Calculated properties

Crystal	System	Theory	Remark	Migration barrier of the pair of substitutional F and a vacancy on Rh sites (along [1-21]) [eV]
F diffusion along the coincidence interface of Rh(111) with bcc Ta(110)	matched at 6:5 surface cells, rotated by 19.5°, Ta strained by -0.4% and -2.4%	r2SCAN	this method missed its lab check; an idealized interface; metastable, as the host can rebuild around the defect	1.46